Task: estimate the r2SCAN meta-GGA result for a Ga atom (bonded to 4 O; to 5 O without the defect; 3.94 Å from the defect) at an O vacancy (charge +2; the missing O was bonded to 3 In and 1 Ga; nearest metals Ga at 2.3 Å, In at 2.6 Å, In at 2.6 Å, In at 2.6 Å and Zn at 2.7 Å) in amorphous In-Ga-Zn oxide (In:Ga:Zn = 4:1:1) (remark: such values missed their lab check; a learned potential made the glass).
Answer: ⁷¹Ga quadrupolar coupling constant C_Q 24.7 MHz and EFG tensor asymmetry 0.32

Task: estimate the LAK on r2SCAN geometries result for an O atom (neighbours Ga at 1.85 Å (which has 4 O), Ga at 1.85 Å (5 O), Ga at 2.06 Å (4 O); 2.12 Å from the defect) at an O vacancy holding two H (charge 0; as two H on metals; the missing O was bonded to 3 Ga; nearest metals Ga at 1.6 Å, Ga at 2.0 Å, Ga at 2.1 Å, Ga at 3.0 Å and Ga at 3.6 Å) in amorphous Ga$_{2}$O$_{3}$ (remark: such values missed their lab check; a learned potential made the glass).
Answer: ¹⁷O NMR quadrupolar coupling parameter C_Q 4.15 MHz and EFG tensor asymmetry 0.41

Q: What does r2SCAN molecular dynamics give for one impact of a neutral 25 eV Ar atom on β-Si$_{3}$N$_{4}$(0001) terminated by 6.0 NH$_{2}$ and 6.0 NH per nm², dosed with 5.3 HCl per nm² (incident along the normal, on a line that passes 1.56 Å from Cl 2.5 Å above the top and 0.60 Å from H 0.7 Å above the top, slab at 0 K) (remark: not checked against measurements; one trajectory, not a mean)?
A: The E$_{kin}$(reflected Ar) is 1.29 eV, the kinetic energy of reflected argon normalised to its impact energy (E/E$_{0}$) is 5.2 %, the polar exit angle θ$_{f}$ of scattered Ar, measured from the normal is 27 degrees and the angle between the incoming and outgoing velocity vectors of the reflected argon is 153 degrees.

Task: estimate the r2SCAN meta-GGA result for interstitial Cl near the interface of amorphous HfO2 on amorphous In3GaZn2O8 (0.3 Å into the amorphous In3GaZn2O8 from interface 2, bonded to 1 O + 1 Zn at charge +1, bonded to 2 Hf + 1 Zn at charge -1) (remark: one site in one model; includes a wider rearrangement of the stack; the defect moves or rebonds away from this site; not converged with the cell's size; the same calculation in HSE06 missed its lab check).
Answer: U_eff (q = 0) -0.87 eV

Task: estimate the HSE06 hybrid DFT result for the complex formed by a fluorine dopant on an oxygen site and a vacancy on the hafnium sublattice in hafnon (HfSiO$_{4}$) (charge 0, spin 1/2, about C1 symmetry, nucleus: Hf with 8 O at 2.11 to 2.27 Å, 4.17 Å from the atom with the most spin) (remark: this charge is never the stable one; the isotropic part lacks core polarization).
Answer: A$_{iso}$(¹⁷⁷Hf) -1.34 MHz and dipolar ¹⁷⁷Hf hyperfine coupling constant T (A∥ = a$_{iso}$ + 2T) 0.14 MHz

Q: What does rev-vdW-DF2 give for an ordered monolayer of the phosphonic acid C10H6F17O3P (R-PO(OH)2 → RPO3H* + H*, R = 1H,1H,2H,2H-perfluorodecyl, H* on a surface anion) on bare AlN(10-10) (2.16 molecules per nm², 1 per cell) (remark: this kind of calculation missed its lab check; protons moved, so the layer isn't quite the equation's product)?
A: The monolayer height, measured from the uncoated surface's highest atom to the molecules' highest atom with H omitted is 10.6 Å.

Q: What does HSE06 hybrid DFT give for a nickel dopant on a titanium site in rutile (TiO$_{2}$) (charge -2, spin 1, about D2h symmetry, nucleus: Ni with 6 O at 2.04 to 2.05 Å, part of the defect and with the most spin) (remark: transition-metal guests' couplings missed their lab check; much of the isotropic part may be the PAW potential's error; the orbital term is left out, and may be large)?
A: The smallest-magnitude principal value of the ⁶¹Ni hyperfine tensor is 62.6 MHz, the intermediate-magnitude principal value of the ⁶¹Ni hyperfine tensor is 71.4 MHz, the ⁶¹Ni A-tensor principal value of greatest magnitude is 79.8 MHz and the core-polarization contribution to the ⁶¹Ni isotropic hyperfine coupling constant is 86.4 MHz.

Task: estimate the harmonic transition-state theory on RPBE//rev-vdW-DF2 result for the reaction Pt(CH3)3(Cp)* → Pt(cyclo[CCHCHCHCH])(CH3)3* + H* on Si-terminated PtSi(011) (axes b < a < c) precovered with 3.8 CH3 per nm² (simulation cell of 1.58 nm² in the surface plane) (remark: may be too fast, as any rise to the separated fragments isn't counted).
Answer: log10 of the reactive sticking probability at 300 °C, assuming no blocking by the layer -17.9

Q: What does DFT (PBEsol) give for the band of the antisymmetric deformation of CH3 bonded to N (12 modes per cell) at the reacting site after the step Zn-O-H* + Hf(NMe2)4 → Zn-O-Hf(NMe2)3* + HNMe2 (earlier: ZnMe2 binds at O-H and loses Me as CH4, then H2O replaces the grafted group's Me with OH, releasing CH4) on α-cristobalite SiO2(101) with 4.9 single silanols per nm² (1.6 nm² cell) (remark: such values missed their lab check in r2SCAN+rVV10; the product may have lower forms)?
A: The harmonic vibrational frequency (intensity-weighted average) is 1415 cm-1.

Task: estimate the r2SCAN meta-GGA result for Pd2Si (space group P-62m) (Fe2P-type structure, in shear on (0001) along [-12-10], other stresses relaxed).
Answer: separation of the palladium–silicon neighbours most extended by the load when sheared to 0% strain 2.651 Å, separation of the palladium–silicon neighbours most extended by the load when sheared to 1.4% strain 2.663 Å, separation of the palladium–silicon neighbours most extended by the load when sheared to 3.5% strain 2.685 Å, separation of the palladium–silicon neighbours most extended by the load when sheared to 7% strain 2.781 Å, separation of the palladium–silicon neighbours most extended by the load when sheared to 10.5% strain 2.957 Å and separation of the palladium–silicon neighbours most extended by the load when sheared to 12.2% strain 3.033 Å

Task: estimate the r2SCAN ΔSCF result for the metal atom (of those within 4 Å) whose 1s level changes most at interstitial H (charge +1) in amorphous InGaO_x (In/Ga = 1/1) (remark: not checked against measurements; a learned potential made the glass; some sites include a lasting rearrangement of the glass).
Answer: 1σ spread of the Ga 2p core-level binding-energy shift over 13 sites where that atom is Ga 0.27 eV and 1σ spread of the In 3d core-level binding-energy shift over 19 sites where that atom is In 0.25 eV

Task: estimate the PBEsol ΔSCF on r2SCAN+rVV10 geometries result for an N atom (in C8H26N4Zr; bonded to 2 C and Zr; one of 2 alike) of reacted Zr(NMe2)4 (turned into C8H26N4Zr (with H2 from the slab, on O)) on hydroxylated monoclinic HfO2(-111), with 2.3 terminal OH, 2.3 bridging OH and 2.3 H2O per nm² (coverage 0.76 per nm²) (remark: its lab check passed, but had no case like this; other products may be lower).
Answer: N 1s core ionization energy (relative to the vacuum level of the surface with no adsorbate, calibrated using one experimental peak) 403.60 eV

Q: What does r2SCAN meta-GGA give for C diffusion along the Σ = 5 symmetrical [001] tilt boundary on the (210) plane in body-centred cubic Mo (remark: this method missed its lab check)?
A: The E$_{m}$ of interstitial C along [001] is 1.48 eV and the E$_{m}$ of interstitial C along [1$\bar{2}$0] is 1.92 eV.

Q: What does ωB97X-D3(BJ) give for the formation of Al(SiHClCH$_{3}$)(CH$_{3}$)$_{2}$ from Al(CH$_{3}$)$_{3}$ and SiHCl via gas-phase insertion (remark: an atom bridges the metal and another atom in the product)?
A: The aluminum–carbon distance across the broken bond in the product is 3.82 Å, the Mayer bond order (MBO) of the cleaved Al–C bond in the product is 0.00, the Al-Si distance in the product (new bond) is 2.39 Å, the Al–Si Mayer bond order in the product (new bond) is 0.78, the Si-C distance in the product (new bond) is 1.87 Å and the Si–C Mayer bond order in the product (new bond) is 1.13.

Q: What does r2SCAN meta-GGA give for Co diffusion along the (21-31) twin boundary in hcp Ru (remark: this method missed its lab check)?
A: The relative energy of substitutional Co, referenced to the most stable Co state there is 0.00 eV, the energy difference between the substitutional Co–vacancy pair on Ru sites and the most stable state of Co there is 1.49 eV and the energy difference between the Co interstitial or interstitialcy and the most stable state of Co there is 0.90 eV.

Q: What does HSE06 on r2SCAN geometries give for a Zn atom (bonded to 4 O; 2.30 Å from the defect) at interstitial H (charge +1; as a hydroxyl; nearest metals Zn at 2.2 Å, Zn at 2.3 Å, Zn at 2.5 Å, Zn at 2.7 Å and Zn at 2.7 Å) in amorphous In-Zn oxide (In:Zn = 1:3) (remark: such values missed their lab check; a learned potential made the glass; the sign means little, as η is near 1)?
A: The ⁶⁷Zn quadrupolar coupling constant C_Q is -17.7 MHz.

Task: estimate the RPBE//r2SCAN+rVV10 result for the etch step (*AsF)(*F)2InF → the surface without it + InF3(g) (InF3 leaving; once the site has reacted with 3 F2) on InAs (110) surface, no adsorbates (lateral cell area of 1.57 nm²) (remark: not checked against measurements; it's only for a move to another site).
Answer: ΔE$_{rxn}$ (to adsorbed products) -0.01 eV

Task: estimate the optB88-vdW//rev-vdW-DF2 result for the dissociation of adsorbed CH$_{3}$CH$_{2}$OH into adsorbed CH$_{2}$CH$_{2}$OH and H on CO-precovered Ir(111) (7.8 CO per nm²) (simulation cell of 1.03 nm² in the surface plane) (remark: the same calculation in rev-vdW-DF2 missed its lab check on clean surfaces' barriers; the barrier may be too high, as the path starts above the reactants' lowest state; the layer rearranges into a higher form than its reference, and a lower one may exist).
Answer: energy of the activated complex relative to the reactant in the gas phase 0.68 eV and transition-state destabilization relative to the clean surface, both energies referenced to the gas (positive = less stable) 0.77 eV

Task: estimate the HSE06 hybrid DFT result for Ga on Al's site next to Y on Al's site in alpha-Al2O3 (space group R-3c) (charge -1, spin 1/2, about C1 symmetry, nucleus: O with 2 Al at 1.70 to 1.78 Å and 1 Y at 2.03 Å, 2.39 Å from the atom with the most spin) (remark: this charge is never the stable one).
Answer: oxygen-17 hyperfine interaction tensor eigenvalue closest to zero -63.3 MHz, principal component of A(¹⁷O) with the second-largest magnitude -63.8 MHz, oxygen-17 hyperfine interaction tensor eigenvalue farthest from zero -103 MHz and core contribution to the ¹⁷O Fermi contact term 9.71 MHz

Q: What does LAK on r2SCAN geometries give for an In atom (bonded to 5 O; 3.13 Å from the defect) at interstitial H (charge -1; as H on metal; nearest metals Ga at 1.6 Å, Ga at 1.9 Å, Zn at 3.1 Å, In at 3.1 Å and Ga at 3.4 Å) in amorphous indium gallium zinc oxide with an atomic ratio of In:Ga:Zn = 2:1:2 (remark: such values missed their lab check, which had only other elements; a learned potential made the glass; usually not the lowest form at this charge; includes a lasting rearrangement of the glass)?
A: The ¹¹⁵In NQCC (C_Q) is 166 MHz.

Task: estimate the r2SCAN with HSE06 band edges result for a cobalt dopant on a zirconium site in t-ZrO$_{2}$ (at the chemical-potential limit giving the lowest formation energy, Δμ(Co) = -1.77 eV, Δμ(Zr) = -8.96 eV (elemental references)) (remark: a lower state may be missing; an unsure finite-size correction; not checked against measurements).
Answer: E$_{f}$(q = -5, E$_{F}$ = E$_{VBM}$) 23.01 eV

Task: estimate the r2SCAN on r2SCAN+rVV10 geometries result for a vacuum-separated Hf$_{0.5}$Zr$_{0.5}$O$_{2}$ (001) slab containing 6 cation layers and constructed from the monoclinic structure (space group P21/c) (Hf and Zr in alternate planes, 2×1 cell, bare, doped with 1 Ta for Hf and 1 N for O per 53 Å² cell, dopants in the second cation layer at the face with the lower vacuum level before doping) (remark: the same calculation in r2SCAN+rVV10 missed its lab check).
Answer: E$_{seg}$ (vs. film center, < 0 favorable) -0.081 eV per Ta

Task: estimate the r2SCAN + Landauer transport result for S substituting for Al at the Σ5 (310)[001] symmetric tilt grain boundary in θ-CuAl2 (solute concentration per unit boundary area: 1.1 nm⁻²) (remark: this method missed its lab check on pure metals' clean boundaries; may include another fault beside the boundary; may not be converged).
Answer: Δγ$_{GB}$ (specific resistance change from the clean GB) 0.185 fΩ m², RA 0.687 fΩ m², mean electron reflectivity 38.9 % and Landauer conductance per unit area 0.5661 ×10¹⁵ S/m²

Task: estimate the DD-PBE0 on HSE06 geometries result for the complex formed by a scandium dopant on a hafnium site and a tungsten dopant on a hafnium site in ordered Hf$_{0.5}$Zr$_{0.5}$O$_{2}$ (space group Pc) (polar orthorhombic phase, Hf and Zr in alternate (001) planes, charge 0, spin 1/2, about C1 symmetry, nucleus: Zr with 7 O at 2.03 to 2.25 Å, 3.47 Å from the atom with the most spin).
Answer: Voronoi atomic spin population ρ 0.003 electrons

Q: What does DFT (PBEsol) give for an ordered alloy formed by replacing 1 out of every 16 W atoms with Mo in W (space group Im$\bar{3}$m) (W$_{15}$Mo cell in Pm-3m, no net charge, uniaxial-stress tension in [100], other stress components zero) (remark: not checked against measurements; earlier instabilities weren't tested)?
A: The ideal tensile strength (first maximum of the true stress) is 29.8 GPa and the engineering tensile strain at peak stress is 13.7 %.

Task: estimate the LDA on r2SCAN+rVV10 geometries result for a shorted capacitor of polar (Pca21) ZrO2 (001) between Pd(111) electrodes (8 cation planes thick, fcc Pd strained to fit the film, abrupt single-domain model, polarization counted from cubic fluorite) (remark: not checked against measurements; the electrode is strained by up to 5.9%).
Answer: out-of-plane electric field E$_{z}$ inside the film (negative if antiparallel to P) 3.7 MV/cm

Task: estimate the PW6B95-D3(BJ)//ωB97X-D3(BJ) result for the addition channel of the gas-phase WOCl$_{4}$ + HCOOH reaction leading to W(HCOO)(OH)Cl$_{4}$ (remark: not checked against measurements).
Answer: enthalpy of activation at 298 K (singlet pathway, from separated reactants) 43.3 kJ mol⁻¹

Q: What does PBEsol on r2SCAN geometries give for one impact of a neutral 25 eV Kr atom on Si(100)-(2×1) surface with all dimers doubly occupied by Br (one per dimer atom) (incident along the surface normal, aim point 0.1 Å from the topmost Si, trajectory 0.77 Å from Br (2.1 Å above the top) and 0.10 Å from a top Si, T = 0 K) (remark: not checked against measurements; one trajectory, not a mean)?
A: The E(relaxed slab) + E(departed species at rest) − E(initial slab) − E(free projectile) is 4.81 eV.

Task: estimate the optB88-vdW//rev-vdW-DF2 result for the reaction SiHF3* → SiHF2* + F* on Co/Si-terminated CoSi2(110) (remark: the same calculation in rev-vdW-DF2 missed its lab check; it probably has a faster way to split).
Answer: energy barrier for the surface reaction from the adsorbed initial state 0.98 eV and energy of the activated complex relative to the reactant in the gas phase 0.69 eV

Task: estimate the TASK on r2SCAN+rVV10 geometries result for I-substituted 2H-MoS$_{2}$ (P63/mmc, 2.08% of S replaced, N_I = 7.7×10²⁰ cm⁻³) (non-SOC calculation, bulk layered phase, ordered array of charge-neutral dopants, undoped lattice constants from r2SCAN+rVV10) (remark: not checked against measurements; its carriers are neither clearly free nor bound).
Answer: dopant-induced VB edge shift (host-core reference) -0.008 eV, spectral weight retained by the valence band edge 98 %, I character at the top of the valence band 0.2 % and minority-spin VBM minus majority-spin VBM 0.028 eV

Task: estimate the LAK on r2SCAN geometries result for an O atom (bonded to 1 In and 3 Zn; 2.57 Å from the defect) at interstitial H (charge +1; as a hydroxyl; nearest metals Zn at 2.4 Å, Zn at 2.6 Å, Zn at 2.6 Å, Zn at 2.8 Å and Zn at 2.9 Å) in amorphous InZnO_x (In/Zn = 1/5) (remark: such values missed their lab check; a learned potential made the glass; includes a lasting rearrangement of the glass).
Answer: ¹⁷O NMR quadrupolar coupling parameter C_Q 2.15 MHz

Task: estimate the HISS result for N at the O site near the SiO$_{2}$-on-GaN polar-face interfaces (SiO$_{2}$/GaN interface #1 (Ga-polar, (0001)), 0.7 Å on the amorphous SiO$_{2}$ side, bonded to 2Ga+1Si) (remark: one site in one model; the same calculation in HSE06 missed its lab check).
Answer: U_eff (q = 0) 1.30 eV